Computed values

Task: estimate the r2SCAN+U result for GaCrVO6 [P42nm].
Answer: valence band edge splitting ΔE_v between spin channels 0.35 eV and conduction band edge splitting ΔE_c between spin channels 0.78 eV

Q: What does r2SCAN+rVV10 give for PuNpRb2S4 [P2/m]?
A: The valence band edge splitting ΔE_v between spin channels is 2.28 eV and the conduction band edge splitting ΔE_c between spin channels is 0.80 eV.

Q: What does r2SCAN+U give for V2PuPbO8 [C2/m]?
A: The valence band edge splitting ΔE_v between spin channels is 0.55 eV and the conduction band edge splitting ΔE_c between spin channels is 0.95 eV.

Task: estimate the r2SCAN+U result for AlMn3Ca4O10 [Pm].
Answer: valence band edge splitting ΔE_v between spin channels 0.12 eV and conduction band edge splitting ΔE_c between spin channels 0.22 eV

Task: estimate the r2SCAN+U result for NiWO(PO4)2 [Pnma].
Answer: valence band edge splitting ΔE_v between spin channels 0.18 eV and conduction band edge splitting ΔE_c between spin channels 0.04 eV

Task: estimate the r2SCAN+U result for W3Ce2O12 [C2/c].
Answer: valence band edge splitting ΔE_v between spin channels 2.75 eV and conduction band edge splitting ΔE_c between spin channels 0.08 eV

Q: What does r2SCAN+U give for V2O3F2 [P-1]?
A: The valence band edge splitting ΔE_v between spin channels is 1.55 eV and the conduction band edge splitting ΔE_c between spin channels is 0.87 eV.

Q: What does r2SCAN+rVV10 give for Gd3K3P4S16 [C2/c]?
A: The valence band edge splitting ΔE_v between spin channels is 0.04 eV and the conduction band edge splitting ΔE_c between spin channels is 0.07 eV.

Task: estimate the r²SCAN result for NpEu6O12 [R-3].
Answer: valence band edge splitting ΔE_v between spin channels 1.16 eV and conduction band edge splitting ΔE_c between spin channels 1.62 eV

Task: estimate the r2SCAN+U result for CoNa2Si4O10 [P-1].
Answer: valence band edge splitting ΔE_v between spin channels 0.28 eV and conduction band edge splitting ΔE_c between spin channels 0.05 eV

Q: What does r2SCAN+rVV10 give for C4H10Cl4O2W [Cc]?
A: The valence band edge splitting ΔE_v between spin channels is 2.53 eV and the conduction band edge splitting ΔE_c between spin channels is 0.73 eV.

Task: estimate the r2SCAN+U result for double perovskite MnNiEu2O6.
Answer: valence band edge splitting ΔE_v between spin channels 0.62 eV and conduction band edge splitting ΔE_c between spin channels 2.60 eV